Computed values

Formula, Space group, Theory, Lowest optical phonon at the zone centre (negative if imaginary) [cm⁻¹]
Ni2CoPtAl4, P4/mmm, MACE-MPA-0 (machine-learned potential), 66.26
monoclinic Sc2GeSiO7, #8, MACE-MPA-0 (machine-learned potential), 91.77